DFT results

When an antiparallel bilayer of WS2 in AbA CbC stacking (stacking written from the bottom layer up, anion sites capitalized) is calculated with optB86b-vdW (remark: not checked against measurements), the VB edge position relative to E_vac on the upper side is -5.560 eV and the conduction band edge with respect to the vacuum level above the slab is -4.055 eV.

We ran r²SCAN+rVV10 on a 4-layer stack of WSe2 in AbA BcB CbC AcA stacking (sites lettered from the bottom, anions in capitals) (remark: not checked against measurements) and found that its vacuum-aligned VBM at Γ (upper-side vacuum) is -5.046 eV, its VBM weight on layer 1 from the bottom is 9 %, its VBM weight on layer 2 from the bottom is 41 %, its VBM weight on layer 3 from the bottom is 41 %, its VBM weight on layer 4 from the bottom is 9 % and its CBM energy at 0.53 of the distance from Γ to K, referenced to the top-surface vacuum level is -3.768 eV.

When a 5-layer stack of MoS2 in AbA CaC AbA BcB CaC stacking (stacking written from the bottom layer up, anion sites capitalized) is calculated with optB86b-vdW (remark: not checked against measurements), the VB edge position relative to E_vac on the upper side is -5.589 eV and the conduction band edge with respect to the vacuum level above the slab is -4.639 eV.